DFT-r2SCAN gives selenium replacing phosphorus in ZnGePAs [Cc, monoclinic] (site fraction 1/8) a cell length a of 7.909 angstrom, a length of lattice vector b of 7.914 angstrom, a c of 6.797 angstrom, a mean dopant–neighbour distance over the 4 closest atoms of 2.531 angstrom and a ΔV_atom/V_atom of 2.216 %.